[r2SCAN+rVV10] potassium bismuth sulfide [R-3m, rhombohedral]: magnetization M = 0.0 μ_B/atom
[r²SCAN] intermetallic V2CrGa [F-43m, cubic]: E_f = -0.1 eV/atom
[r²SCAN] intermetallic OsRh3Be16Al4 [P3m1, trigonal]: r2SCAN square-wire resistivity ρ (w = 8 nm, T = 300 K) = 47.2 μΩ·cm
[r2SCAN+U] Mn2TiO6 (manganese titanium oxide) [P-31m, trigonal], temperature: 300 (remark: without scattering by spins): lattice thermal conductivity along the most conductive direction at 300 K (BTE, r2SCAN+U) = 16.91 W/(m·K), orientation-averaged κph at 300 K with all elements monoisotopic (Boltzmann transport, r2SCAN with a Hubbard U correction) = 16.18 W/(m·K), BTE-calculated LTC along the a axis at 300 K using r2SCAN+U = 16.91 W/(m·K), b-axis κL at 300 K from the phonon BTE with r2SCAN+U = 16.91 W/(m·K), lattice thermal conductivity along the c axis at 300 K (BTE, r2SCAN+U) = 14.44 W/(m·K)
[Boltzmann equation in PET-MAD, on a structure that the potential relaxed and DFT didn't] SrCaLuInTe4 [P2/m, monoclinic], temperature: 300: relative coherence contribution to the lattice thermal conductivity at 300 K (BTE, machine-learned potential) = 11.62 %, Γ_4ph/Γ_total of heat-carrying modes (300 K, BTE, ML potential) = 16.4 %, phonon mean-free-path at a normalised accumulated thermal conductivity of 0.5 at 300 K (Peierls–Boltzmann equation, ML interatomic potential) = 9.1 nm, a-axis lattice thermal conductivity at 300 K (BTE, machine-learned potential) = 1.32 W/(m·K), κ_lat along the b axis at 300 K from the phonon Boltzmann equation with a machine-learned potential = 1.42 W/(m·K), c-axis phonon thermal conductivity κph at T = 300 K (Boltzmann transport equation, MLFF) = 1.21 W/(m·K)
[PBEsol, with HSE06's band energies] TbBiO3 (terbium bismuth oxide) [R3c, rhombohedral]: acoustic-mode share of the resistance to electron transport, to the nearest 5 percent = 30 %, electron momentum relaxation time = 10 fs, electron mobility μe along the most favorable axis, from full electron–phonon matrix elements = 25 cm²/Vs, abs(S) at ne = 10¹⁸ cm⁻³ (same model) = 500 μV/K, electron density-of-states effective mass (HSE06) = 1.47 m₀, μn in the basal plane of a hexagonal, trigonal or tetragonal structure = 22 cm²/Vs
[Meep, on r2SCAN] Sr3In4Ga2As6 (strontium indium gallium arsenide) [C2/c, monoclinic]: wire-grid polarisation extinction ratio for 365 nm light = 54.1 dB, transmittance of the wire-grid polariser at a wavelength of 365 nm = 59 %
[r2SCAN+rVV10] KPt2In [I-42d]: magnetization M = 0.0 μ_B/atom